With r2SCAN+rVV10, we obtain for amorphous Hf71Si29 oxynitride with 43% N (remark: a learned potential made the glass) an average Hf Born effective charge Z* of 4.79 e, an average N Born effective charge Z* of -2.95 e, an average O Born effective charge Z* of -2.46 e and an average Si Born effective charge Z* of 3.45 e.

Calculations on amorphous aluminum yttrium oxide (Y/(Al+Y) = 0.2) with r2SCAN+rVV10 (remark: a learned potential made the glass) yield an average Al Born effective charge Z* of 2.73 e, an average O Born effective charge Z* of -1.93 e and an average Y Born effective charge Z* of 3.59 e.

Calculations on amorphous Ge–Si–Te–Se (13 at.% Ge, 18 at.% Si, 22 at.% Te and 47 at.% Se) with r2SCAN+rVV10 (remark: a learned potential made the glass) yield an average Ge Born effective charge Z* of 2.12 e, an average Se Born effective charge Z* of -1.33 e, an average Si Born effective charge Z* of 2.35 e and an average Te Born effective charge Z* of -0.36 e.

With r2SCAN+rVV10, we obtain for amorphous zinc indium tin oxide (In/(Zn+In+Sn) = 0.39, Sn/(Zn+In+Sn) = 0.13) (remark: a learned potential made the glass) an average In Born effective charge Z* of 3.25 e, an average O Born effective charge Z* of -2.12 e, an average Sn Born effective charge Z* of 3.99 e and an average Zn Born effective charge Z* of 2.14 e.

Calculations on amorphous Si<sub>0.66</sub>B<sub>0.34</sub>O<sub>x</sub> with r2SCAN+rVV10 (remark: a learned potential made the glass) yield an average B Born effective charge Z* of 2.25 e, an average O Born effective charge Z* of -1.57 e and an average Si Born effective charge Z* of 3.23 e.

With r2SCAN+rVV10, we obtain for amorphous Si<sub>0.59</sub>Al<sub>0.31</sub>Ca<sub>0.1</sub>O<sub>x</sub> (remark: a learned potential made the glass) an average Al Born effective charge Z* of 2.66 e, an average Ca Born effective charge Z* of 2.33 e, an average O Born effective charge Z* of -1.65 e and an average Si Born effective charge Z* of 3.10 e.

With r2SCAN+rVV10, we obtain for amorphous Ta58Bi25Zn9Ti8 oxide (remark: a learned potential made the glass) an average Bi Born effective charge Z* of 4.38 e, an average O Born effective charge Z* of -2.50 e, an average Ta Born effective charge Z* of 6.01 e, an average Ti Born effective charge Z* of 4.97 e and an average Zn Born effective charge Z* of 2.38 e.

With r2SCAN+rVV10, we obtain for amorphous strontium boron aluminum silicon oxynitride (Sr<sub>0.31</sub>B<sub>0.28</sub>Al<sub>0.23</sub>Si<sub>0.18</sub>O<sub>0.688</sub>N<sub>0.498</sub>) (remark: a learned potential made the glass) an average Al Born effective charge Z* of 2.56 e, an average B Born effective charge Z* of 1.84 e, an average N Born effective charge Z* of -2.18 e, an average O Born effective charge Z* of -1.94 e, an average Si Born effective charge Z* of 3.07 e and an average Sr Born effective charge Z* of 2.45 e.